First-principles data

1. Hf2TiNi2Pd2As4 (Pm), conduction-band electrons: HSE06 + SOC Seebeck coefficient (1e+18 cm⁻³ doping, 900 K) -3 μV K⁻¹, Seebeck coefficient (1e+19 cm⁻³ doping, 900 K) -4 μV K⁻¹, Seebeck coefficient (1e+20 cm⁻³ doping, 900 K) -14 μV K⁻¹, Seebeck coefficient (1e+21 cm⁻³ doping, 900 K) -62 μV K⁻¹
2. BaP10 (Cmc21), conduction-band electrons: r2SCAN + SOC Seebeck coefficient (1e+18 cm⁻³ doping, 900 K) -752 μV K⁻¹, Seebeck coefficient (1e+19 cm⁻³ doping, 900 K) -559 μV K⁻¹, Seebeck coefficient (1e+20 cm⁻³ doping, 900 K) -361 μV K⁻¹, Seebeck coefficient (1e+21 cm⁻³ doping, 900 K) -163 μV K⁻¹
3. AgScP2Se6 (P-31c), holes: HSE06 + SOC Seebeck coefficient (1e+18 cm⁻³ doping, 900 K) 794 μV K⁻¹, Seebeck coefficient (1e+19 cm⁻³ doping, 900 K) 595 μV K⁻¹, Seebeck coefficient (1e+20 cm⁻³ doping, 900 K) 397 μV K⁻¹, Seebeck coefficient (1e+21 cm⁻³ doping, 900 K) 203 μV K⁻¹
4. Ag5(PO4)Te (P4/nmm), mobile holes (h⁺): HSE06 + SOC Seebeck coefficient (1e+18 cm⁻³ doping, 900 K) 709 μV K⁻¹, Seebeck coefficient (1e+19 cm⁻³ doping, 900 K) 512 μV K⁻¹, Seebeck coefficient (1e+20 cm⁻³ doping, 900 K) 316 μV K⁻¹, Seebeck coefficient (1e+21 cm⁻³ doping, 900 K) 134 μV K⁻¹
5. Sr2CrO5 (C2/m), conduction-band electrons: HSE06 + SOC (remark: The electrons are so heavy that they may hop rather than move in bands, which the calculation assumes) Seebeck coefficient (1e+18 cm⁻³ doping, 900 K) -869 μV K⁻¹, Seebeck coefficient (1e+19 cm⁻³ doping, 900 K) -670 μV K⁻¹, Seebeck coefficient (1e+20 cm⁻³ doping, 900 K) -472 μV K⁻¹, Seebeck coefficient (1e+21 cm⁻³ doping, 900 K) -272 μV K⁻¹
6. BaSrTi2N4 (P4mm), mobile holes (h⁺): HSE06 + SOC Seebeck coefficient (1e+18 cm⁻³ doping, 900 K) 800 μV K⁻¹, Seebeck coefficient (1e+19 cm⁻³ doping, 900 K) 601 μV K⁻¹, Seebeck coefficient (1e+20 cm⁻³ doping, 900 K) 403 μV K⁻¹, Seebeck coefficient (1e+21 cm⁻³ doping, 900 K) 209 μV K⁻¹
7. BaMgZn2F8 (P-1), mobile holes (h⁺): HSE06 + SOC Seebeck coefficient (1e+18 cm⁻³ doping, 900 K) 847 μV K⁻¹, Seebeck coefficient (1e+19 cm⁻³ doping, 900 K) 648 μV K⁻¹, Seebeck coefficient (1e+20 cm⁻³ doping, 900 K) 450 μV K⁻¹, Seebeck coefficient (1e+21 cm⁻³ doping, 900 K) 252 μV K⁻¹
8. CaPtTeO6 (P312), mobile holes (h⁺): HSE06 + SOC (remark: The holes are so heavy that they may hop rather than move in bands, which the calculation assumes) Seebeck coefficient (1e+18 cm⁻³ doping, 900 K) 856 μV K⁻¹, Seebeck coefficient (1e+19 cm⁻³ doping, 900 K) 658 μV K⁻¹, Seebeck coefficient (1e+20 cm⁻³ doping, 900 K) 459 μV K⁻¹, Seebeck coefficient (1e+21 cm⁻³ doping, 900 K) 259 μV K⁻¹
9. Li2Nb4O11 (C2/c), conduction-band electrons: r2SCAN + SOC Seebeck coefficient (1e+18 cm⁻³ doping, 900 K) -748 μV K⁻¹, Seebeck coefficient (1e+19 cm⁻³ doping, 900 K) -550 μV K⁻¹, Seebeck coefficient (1e+20 cm⁻³ doping, 900 K) -352 μV K⁻¹, Seebeck coefficient (1e+21 cm⁻³ doping, 900 K) -157 μV K⁻¹
10. BaSe2 (barium diselenide) (C2/c), mobile holes (h⁺): r2SCAN + SOC (remark: The undoped crystal's own electrons and holes change the coefficient by 10 μV/K or more up to 10¹⁹ per cm³ at 900 K, and the second set's often at heavier doping and lower temperature too. Those values, of which some even have their sign reversed, hang on the gap, and on giving electrons and holes the same relaxation time. r2SCAN usually makes a gap too narrow. HSE06 gives these bands a gap of 1.58 eV) Seebeck coefficient (1e+18 cm⁻³ doping, 900 K) -328 μV K⁻¹, Seebeck coefficient (1e+19 cm⁻³ doping, 900 K) 488 μV K⁻¹, Seebeck coefficient (1e+20 cm⁻³ doping, 900 K) 363 μV K⁻¹, Seebeck coefficient (1e+21 cm⁻³ doping, 900 K) 169 μV K⁻¹
11. CaSc2O4 (calcium scandium oxide) (Fd-3m), conduction-band electrons: r2SCAN + SOC Seebeck coefficient (1e+18 cm⁻³ doping, 900 K) -687 μV K⁻¹, Seebeck coefficient (1e+19 cm⁻³ doping, 900 K) -489 μV K⁻¹, Seebeck coefficient (1e+20 cm⁻³ doping, 900 K) -294 μV K⁻¹, Seebeck coefficient (1e+21 cm⁻³ doping, 900 K) -122 μV K⁻¹
12. Ag2GaAlSe4 (I-4), mobile holes (h⁺): HSE06 + SOC Seebeck coefficient (1e+18 cm⁻³ doping, 900 K) 720 μV K⁻¹, Seebeck coefficient (1e+19 cm⁻³ doping, 900 K) 522 μV K⁻¹, Seebeck coefficient (1e+20 cm⁻³ doping, 900 K) 330 μV K⁻¹, Seebeck coefficient (1e+21 cm⁻³ doping, 900 K) 162 μV K⁻¹